Formula & Symmetry & Case & Functional & Result \\
\hline
Pd4AuCuSn2 & Pmmm, no. 47 & - & SOGGA11 & electronic DOS in a window of about ±0.2 eV centered on the Fermi energy 0.599 states/eV per atom \\
RhAu4 & Immm, no. 71 & - & DFT (r2SCAN) & electronic DOS in a window of about ±0.2 eV centered on the Fermi energy 0.774 states/eV per atom \\
SrLa2Cu3Ag3 & P-62m & - & DFT (r2SCAN) & electronic DOS in a window of about ±0.2 eV centered on the Fermi energy 0.622 states/eV per atom \\
V3B2 & P4/mbm & +0.8% biaxial strain in the (001) plane & DFT (LDA) & electronic DOS in a window of about ±0.2 eV centered on the Fermi energy 0.390 states/eV per atom \\
TiSe2 & P63/mmc, no. 194 & - & vdW-DF-cx & electronic DOS in a window of about ±0.2 eV centered on the Fermi energy 0.449 states/eV per atom \\
YAu4Mg2 & I4/mmm & - & DFT (PBEsol) & electronic DOS in a window of about ±0.2 eV centered on the Fermi energy 0.447 states/eV per atom \\
Ru3PtAl4 & Pmmm & - & hybrid DFT (HSE06) & electronic DOS in a window of about ±0.2 eV centered on the Fermi energy 0.234 states/eV per atom; Hill shear modulus 128.3 GPa; E_VRH 323.2 GPa; Poisson's ratio (Hill) 0.259; longitudinal sound speed in the polycrystalline material 6.463 km s⁻¹; transverse wave speed c_T in a polycrystalline solid 3.684 km s⁻¹ \\
Ca2IrZnC & P4/mmm, no. 123 & - & SCAN & electronic DOS in a window of about ±0.2 eV centered on the Fermi energy 0.425 states/eV per atom \\
Y2Zr6SO & Fm-3m, no. 225 & - & TM & electronic DOS in a window of about ±0.2 eV centered on the Fermi energy 0.654 states/eV per atom \\
CoNi4Cu3 & P2/m, no. 10 & +2% biaxial strain in the (001) plane & DFT (r2SCAN) & electronic DOS in a window of about ±0.2 eV centered on the Fermi energy 0.867 states/eV per atom; spin polarization near the Fermi level -60.33 %; maximum local spin moment 2.020 Bohr magnetons \\
V3Co & P63/mmc & - & DFT (r2SCAN) & electronic DOS in a window of about ±0.2 eV centered on the Fermi energy 1.243 states/eV per atom \\
AgCu & P4/mmm & -1.5% uniaxial strain along [110] & DFT (PBEsol) & electronic DOS in a window of about ±0.2 eV centered on the Fermi energy 0.282 states/eV per atom; average electron speed at the Fermi level 10.09 10⁵ m/s; E_strained − E_unstrained 0.600 meV per atom; stress along the uniaxial loading direction (positive for tension) -1.051 GPa \\